Simulation summary

1. In3Al2Sb5 in I-4m2, (1 0 0) slab, film 9.0 angstroms in thickness: rMS-RPBEl E_vac − E_CBM 3.75 eV
2. AgZnPS4 in I-4, (1 0 0) slab, film 14.2 angstroms in thickness: GAM E_vac − E_CBM 3.48 eV
3. FeTeO3F in P21/c, (001) surface, 6.2 Å film: r²SCAN+rVV10 (remark: not the ground state) E_vac − E_CBM 4.47 eV
4. PbCd3Se2Te2 in Amm2, (010) surface, 15.1 Å film: DFT-PBEsol E_vac − E_CBM 3.81 eV
5. Rb2Pd3S4 in Fddd, (0 1 0) slab, film 5.4 angstroms in thickness: r²SCAN+rVV10 E_vac − E_CBM 3.50 eV
6. β-PtO2 in Pnnm, (0 0 1) slab, film 6.3 angstroms in thickness: DFT-HSE06 (remark: doubtful) E_vac − E_CBM 5.73 eV
7. BeZn2Te3 in P3m1, (11-20) slab, film 4.2 angstroms in thickness: DFT-r2SCAN E_vac − E_CBM 2.84 eV
8. ZrP2O6F2 in P-3m1, sheet, 1 layer: HSE06+D3 E_vac − E_CBM 3.08 eV
9. CsCaSbBr6 in P312, (11-20) slab, film 14.7 angstroms in thickness: HISS E_vac − E_CBM 3.19 eV
10. CaIrO4 in P21/c, (0 1 0) slab, film 7.7 angstroms in thickness: DFT-r2SCAN E_vac − E_CBM 5.18 eV
11. Ca2AsI in R-3m, (11-20) slab, film 8.7 angstroms in thickness: HISS+SOC E_vac − E_CBM 2.28 eV
12. GaB2As2Sb in Imm2, (1 0 0) slab, film 3.5 angstroms in thickness: DFT (LDA) E_vac − E_CBM 3.90 eV
13. HfZr2S6 in P-31m, two-dimensional crystal, 2L: HLE17 E_vac − E_CBM 6.58 eV
14. CaOBr, two-dimensional crystal: DFT-HSE06 E_vac − E_CBM 3.37 eV
15. YAlN2 in Pna21, (010) surface, 10.5 Å film: DFT-HSE06 E_vac − E_CBM 1.49 eV
16. BaMgF4 in Cmc21, (010) surface, 14.6 Å film: DFT-HSE06 E_vac − E_CBM 0.87 eV
17. BeZnS2 in I-42d, (1 1 0) slab, film 5.4 angstroms in thickness: DFT-HSE06 E_vac − E_CBM 3.36 eV
18. Pd3V2S8, P_{S} (3-fold site) in a sheet, dopant: P, 3.12%: DFT-PBEsol (remark: doubtful) E_vac − E_CBM 5.59 eV
19. InAlSe3 in R3m, sheet, 2 layers: TASK (remark: doubtful) E_vac − E_CBM 6.28 eV
20. Rb2AgBiCl6 in I4/m, (1 0 0) slab, film 11.0 angstroms in thickness: DFT (LDA) E_vac − E_CBM 4.12 eV
21. Rb2MgHF3 in Immm, (1 0 0) slab, film 6.1 angstroms in thickness: DFT-PBEsol E_vac − E_CBM 0.86 eV
22. YbAl2Ge2 in P-3m1, (0001) surface, 6.7 Å film: DFT-HSE06 (remark: doubtful) E_vac − E_CBM 3.86 eV
23. PbS2 in Pnnm, (1 0 0) slab, film 10.8 angstroms in thickness: MS2 E_vac − E_CBM 3.82 eV
24. CaLaAgTe3 in P21/m, (0 1 0) slab, film 6.5 angstroms in thickness: vdW-DF-cx E_vac − E_CBM 3.77 eV